DFT results

Crystal & Space group & Method & Lowest ω_opt(Γ) (< 0 if imaginary) [1/cm] \\
\hline
V2BC & Amm2 & r2SCAN meta-GGA & 264.8 \\